DFT results

1. single Co adatom on 1 ML pseudomorphic Au/Ru(0001): DFT (PBEsol) (remark: not checked against measurements; the added element's arrangement is assumed) lowest hopping diffusion barrier 0.101 eV
2. one K atom on free-standing graphene with a divacancy whose 4 rim atoms are each terminated by one H: RPBE on r2SCAN+rVV10 geometries (remark: not checked against measurements) out-of-plane migration barrier through the layer from the landing site 4.28 eV